Simulation summary

elemental lead [I41/amd, tetragonal]
functional: MS2
density of states within about 0.4 eV of the Fermi level: 0.549 states/eV per atom

Sr2Sc2Bi2S [I4/mmm], neutral Sc vacancy, 35-atom cell, from the pure elements
functional: r2SCAN+SOC
remark: doubtful: it includes the strain energy of another functional's geometry
formation energy: -0.23 eV